{"compound": "NiAl", "space_group": "Pm-3m", "system": "Zn on Ni's site", "method": "r²SCAN", "remark": "not checked against measurements", "ΔEf relative to the most stable Zn site (Ni-rich limit set by E_f = 0 for a native defect) [eV]": 1.80, "ΔEf relative to the most stable Zn site (Al-rich limit set by E_f = 0 for a native defect) [eV]": 0.00, "formation energy relative to the most stable Zn site, at the midpoint of the chemical potential range [eV]": 0.77}